[HSE06 hybrid DFT] Ti_Mo in free-standing monolayer 2H-MoS2 under 4% biaxial tensile strain (remark: such sites, shapes and spins missed their lab check): d(Ti–S) to the nearest neighbour at q = 0 = 2.45 Å, Bader partial charge on the Ti atom, cell charge 0 = 1.76 e, total magnetic moment (spin only) in charge state -1 = 1 μB, d(Ti–S) to the nearest neighbour at q = -1 = 2.45 Å, Bader partial charge on the Ti atom, cell charge -1 = 1.75 e, total magnetic moment (spin only) in charge state -2 = 0.0 μB